Calculated properties

[DD-PBE0 on HSE06 geometries] Si-I, defect pair of Te at a substitutional site and Bi at a substitutional site (Te_Si–Bi_Si), charge 0, spin 1/2, about C3v symmetry, nucleus: Si with 4 Si at 2.35 to 2.36 Å, 3.87 Å from the atom with the most spin, mean of 3 alike (remark: probably depends on the cell's size; the isotropic part lacks core polarization): isotropic ²⁹Si hyperfine coupling a = -6.35 MHz, axial ²⁹Si hyperfine coupling b (A∥ = a + 2b) = -0.78 MHz